First-principles data

Compound	Case	Method	Remark	Result
Si(100)-(2×1), with one NH2 and one H on each dimer, and every NH2 on the same side of the row	etch step (*Si)2(*SiH)Si(NH2) + HF(g) → (*Si)2SiF(NH2) + *SiH2 (HF breaking the Si-Si dimer bond), 1.18 nm² cell	r²SCAN+rVV10	-	length of the new Si-F bond in the product 1.62 Å; length of the new Si-H bond in the product 1.48 Å
α-cristobalite SiO2(101) with 4.9 single silanols per nm²	etch step (*O)3Si(OH) + HF(g) + HF(g) → (*O)2SiF(OH) + *OH + HF(g) (HF breaking the Si-O back bond, with a second HF as the proton's relay), 1.63 nm² cell	r²SCAN+rVV10	-	length of the new Si-F bond in the product 1.59 Å; length of the new O-H bond in the product 0.96 Å
Si0.5Ge0.5(100), with OH on each dimer's Si and H on its Ge, on alternate sides of the row	etch step (*Ge)(*GeH)(*Si)Si(OH) + HF(g) + H2O(g) → (*GeH)(*Si)SiF(OH) + *GeH + H2O(g) (HF breaking the Si-Ge back bond, with H2O as the proton's relay), at the Si that starts bonded to O at 1.66, Si at 2.36, Ge at 2.39 and Ge at 2.47 Å, whose 2.39 Å bond breaks, 1.22 nm² cell	r²SCAN+rVV10	one random arrangement of the alloy	length of the new Si-F bond in the product 1.61 Å; length of the new Ge-H bond in the product 1.54 Å
(0001) surface of β-Si3N4 terminated by OH (6.0 nm⁻²) and NH (6.0 nm⁻²)	etch step (*N)2(*NH)Si(OH) + HF(g) → (*N)2(*NH)SiF + H2O(g) (HF replacing OH, with a neighbouring group of the surface as the proton's relay), in-plane cell area of 1.50 nm²	r²SCAN+rVV10	the surface is metastable, as it has a lower form	length of the new Si-F bond in the product 1.60 Å; length of the new N-H bond in the product 1.02 Å